Simulation summary

- InSnI3 (Cmcm), Te substituting for I (site 2 of 2), 1 in 18: HSE06 (remark: doubtful: it includes the strain energy of another functional's geometry) energy of substitution 1.5 eV
- ScInN2 (R3m): HSE06 calculated largest spacing between adjacent energy levels near the Fermi level 1.870 eV, calculated energy separation between the highest filled and lowest empty states 1.870 eV